Computed values

rev-vdW-DF2 predicts that PtMgLiAs in F-43m has an E_form of -0.59 eV atom⁻¹.

MACE-MPA-0 (machine-learned potential) gives LuAgSSe in R-3m an E_form of -1.21 eV atom⁻¹.

PET-OMat-S (machine-learned potential) predicts that Na3Li5Te4 in P-43m has an E_form of -0.97 eV atom⁻¹.

r2SCAN gives In3As2Sb in Cmc2_1 an E_form of -0.32 eV atom⁻¹.

PBEsol gives Be4NaAs3 in P4/mmm an E_form of -0.20 eV atom⁻¹.

r2SCAN+SOC predicts that MoRh6Ga in P4/mmm has an E_form of -0.33 eV atom⁻¹.

r2SCAN+D3(BJ)-ATM predicts that AlV2 in Cmcm has an E_form of -0.20 eV atom⁻¹.

r2SCAN gives Mn8B3C in P422 an E_form of 0.00 eV atom⁻¹.

MACE-MPA-0 (machine-learned potential) gives Ni4Pt3PdGe2Si2 in I4mm an E_form of -0.51 eV atom⁻¹.

r2SCAN+rVV10 gives ZnCdTe2 in Pmm2 an E_form of -0.51 eV atom⁻¹.

HSE06 predicts that Nb5HfN6 in P-6m2 (remark: doubtful: it includes the strain energy of another functional's geometry) has an E_form of -1.32 eV atom⁻¹.

AM05 gives La2Te3 in R-3c (remark: doubtful: it includes the strain energy of another functional's geometry) an E_form of -1.45 eV atom⁻¹. When La2Te3 (I-43d) is measured, the formation enthalpy is -784.9 kJ/mol.

PBEsol predicts that CuMn3 in Pm-3m has an E_form of 0.21 eV atom⁻¹.

PBEsol predicts that AgLaAlCa in P4mm has an E_form of -0.27 eV atom⁻¹.

r2SCAN predicts that Hg3MgSe2Te2 in Cmm2 has an E_form of -0.46 eV atom⁻¹.

r2SCAN predicts that chalcopyrite GaCuSe2 has an E_form of -0.58 eV atom⁻¹. In experiments on it, the formation enthalpy is -316.6 kJ/mol, or -0.8203 eV/atom.